Simulation summary

[PBEsol on HSE06 geometries] HfO2 (space group Pca2_1), Zr substituting for Hf neighboring La substituting for Hf, charge 0, spin 1/2, about C1 symmetry, nucleus: Hf with 7 O at 2.02 to 2.25 Å, 2.1 Å from the atom with the most spin (remark: a lower, rearranged state exists; the electron may be partly the host's own): atomic spin population (Voronoi partitioning) = -0.008 electrons